Computed values

WOCl4 + GeH4 → WH(O)Cl3 + GeH3Cl ligand-exchange transition state in the gas phase, singlet path / ωB97X-D3(BJ) / length of the breaking W–Cl bond: 2.57 angstrom / MBO of the breaking W–Cl bond: 0.55 / length of the breaking Ge–H bond: 1.78 angstrom / MBO of the breaking Ge–H bond: 0.35 / length of the forming W–H bond: 1.79 angstrom / MBO(W···H) for the bond being formed: 0.52
the reactant complex of the gas-phase insertion WOCl4 + GeH2 → WO(GeH2Cl)Cl3, singlet / ωB97X-D3(BJ) / W–Cl distance (bond broken in the reaction): 2.66 angstrom / Mayer bond order (MBO) of the W–Cl bond cleaved during the reaction: 0.42 / W–Ge separation for the bond created by the reaction: 3.18 angstrom / Mayer bond order of the W–Ge bond formed in the reaction: 0.20 / Ge–Cl separation for the bond created by the reaction: 2.32 angstrom / Mayer bond order of the Ge–Cl bond formed in the reaction: 0.69